First-principles data

1. Ag3PSe4 [Pmn21], Fe substituting for Ag (site 2 of 2), 1 in 12: r²SCAN+rVV10 cell spin magnetic moment 3 μ_B, maximum atom-resolved spin moment 2.948 μ_B
2. HfZr3S8 [R-3m], two-dimensional structure, N = 2 layers: DFT-LDA EA 5.6 eV
3. TiSn3S3Se5 [Pm], sheet, 1 layer: HSE06+D3 average nearest-neighbour interatomic distance 2.554 Å, thickness t measured between outermost atomic centres 3.162 Å, lattice parameter a 6.425 Å, lattice constant b 7.424 Å
4. SiO2 (silicon(IV) oxide) [P6_322], oxygen-site bromine (BrO) (site 1 of 2), 1 out of 24: r2SCAN meta-GGA calculated widest DOS gap near the Fermi level E_F 3.486 eV, calculated electronic gap between occupied and empty levels 1.454 eV [measured: undoped SiO2 (amorphous, fused silica): band gap = 9.0 eV (298 K)]
5. TiTa2Mo [Immm]: r2SCAN meta-GGA E_f -0.1 eV atom⁻¹
6. AlGa7C6 [Pm]: r2SCAN meta-GGA m_h* (harmonic average over directions) 0.402 m₀, median optical transition energy 5.154 eV, enthalpy of mixing ΔH_mix from the R-3m end members Al4C3 and Ga4C3 5.569 meV atom⁻¹
7. BiSF [P3m1], two-dimensional structure, N = 2 layers: rev-vdW-DF2 (remark: doubtful) EA 6.0 eV
8. Cs2In2As2O [C2/m]: mTASK calculated band gap 2.0 eV
9. ScPt6Al [P4/mmm], platinum-site silver (AgPt) (next to 4 Al and 8 Pt), 1 out of 24: r2SCAN meta-GGA energy of substitution 0.7 eV
10. AlB2-type NbB2 [P6/mmm], Y substituting for Nb, 6.25% Y: r²SCAN+SOC electronic DOS in a window of about ±0.4 eV centered on the Fermi energy 0.308 states/eV per atom
11. Ta2Pd [Fmmm]: optB88-vdW (remark: doubtful: it includes the strain energy of another functional's geometry) E_f -0.2 eV atom⁻¹
12. BaY4In5 [P4/mmm], (110) surface, 8.0 Å film: DFT (PBEsol) electronic DOS in a window of about ±0.2 eV centered on the Fermi energy 0.982 states/eV per atom